Simulation summary

We ran LAK on r2SCAN geometries on an In atom (neighbours O at 2.05, 2.10, 2.13, 2.15 and 2.25 Å; nearest metal Ga at 3.04 Å; 4.07 Å from the defect) at an O vacancy (charge +1; the missing O was bonded to 1 In, 1 Ga and 1 Zn; nearest metals In at 1.9 Å, Zn at 2.1 Å, Ga at 2.3 Å, In at 3.0 Å and In at 3.4 Å) in amorphous form of InGaZnO4 (remark: a learned potential made the glass; it may ionize in a larger cell; this form is never the stable one in HSE06) and found that its l = 0 component of the spin population in the atom's PAW augmentation sphere is 0.003 electrons, its spin-up minus spin-down p occupancy of the atom's PAW sphere is 0.001 electrons and its d contribution to the atomic spin moment inside the PAW sphere is 0.000 electrons. When the reaction Mo(CO)6 → Mo(CO)5* + CO at a full inhibitor layer of 2,2,6,6-tetramethyl-3,5-heptanedione (enol) (bound by Hthd + OH* → C11H19O2* + H2O; 1.4 per nm²) on non-crystalline SiO2 with 4.1 surface OH groups per square nanometer (1.45 nm² cell, gas at 10 Pa) is calculated with transition-state theory on HSE06-D3(BJ)//r2SCAN+rVV10 (remark: not checked against measurements; one patch of a glass that a learned potential made; the reference layer relaxed to a lower form; the separated products may be too high; the slab has a lower form; with estimated vibrations), the k_B T² d ln k_des/dT for the gaseous product at 250 °C is 0.10 eV and the decadic logarithm of the rate constant for release of the gaseous product from the surface in s⁻¹ at 250 °C is 12.6. We ran r2SCAN ΔSCF on r2SCAN+rVV10 geometries on a C atom (in C6H15HfN2; bonded to 3 H and N; one of 2 alike) of the adsorbed product of the step O-Hf(NEtMe)3* → O-Hf(NEtMe)(NMeCHMe)* + HNEtMe (earlier: Hf(NEtMe)4 binds at O-H and loses NEtMe as HNEtMe) on hydroxylated m-HfO2(-111) with terminal and bridging OH coverages of 2.3 and 2.3 nm⁻² (coverage 0.76 per nm²) (remark: not checked against measurements; the product may have lower forms) and found that its carbon 1s core-level shift (CLS) from the C site with 3 H and one N as nearest neighbours in an isolated Hf(NEtMe)4 molecule is -0.18 eV, its initial-state term ΔE_init of the C 1s binding-energy shift from C with 3 H and one N as nearest neighbours in Hf(NEtMe)4 vapour is 0.70 eV and its contribution of final-state effects to the C 1s XPS shift relative to carbon bonded to 3 H and N in gaseous tetrakis(ethylmethylamido)hafnium is -0.88 eV.